formula; case; method; remark; result
clean α-Al2O3(0001) surface; "F atom (in C2F3O2; bonded to C, and to Al of the surface) of reacted CF3COOH (split into C2F3O2 (on Al) and H (on O)), coverage 0.73 per nm²"; HSE06 ΔSCF on r2SCAN+rVV10 geometries; "not checked against measurements; other products may be lower"; core-level F 1s binding-energy shift (relative to F bonded to C in gaseous CF3COOH) -0.95 eV
hydroxylated (-111) surface of monoclinic HfO2 with 2.3 terminal and 2.3 bridging OH groups per nm²; "F atom (bonded to S; one of 5 alike) of intact adsorbed SF6, coverage 0.76 per nm²"; HSE06 ΔSCF on r2SCAN+rVV10 geometries; "not checked against measurements; less sure, as electrons probably drifted into a level that the hole pulls down"; core-level F 1s binding-energy shift (relative to F bonded to S in gaseous SF6) -0.75 eV
α-cristobalite SiO2(101) with 4.9 single silanols per nm²; "F atom (in F5W; bonded to W; accepting an H bond from O; one of 5 alike) of the adsorbed product of the step O-H* + WF6 → O-WF5* + HF, coverage 0.61 per nm²"; r2SCAN ΔSCF on r2SCAN+rVV10 geometries; "not checked against measurements; the product may have lower forms; less sure, as electrons probably drifted into a level that the hole pulls down"; "core-level F 1s binding-energy shift (relative to F bonded to W in gaseous WF6) -1.25 eV; final-state (screening) part of the F 1s shift (relative to F bonded to W in gaseous WF6) -0.80 eV"
H-terminated Si(100)-(2×1) (one H per dimer atom); "F atom (bonded to Ta; F-Ta 1.87 Å; one of 4 alike) of intact adsorbed TaF5, coverage 0.85 per nm²"; HSE06 ΔSCF on r2SCAN+rVV10 geometries; "not checked against measurements; less sure, as electrons probably drifted into a level that the hole pulls down"; core-level F 1s binding-energy shift (relative to F bonded to Ta in gaseous TaF5, 1.88 Å from its heavy neighbour) -1.97 eV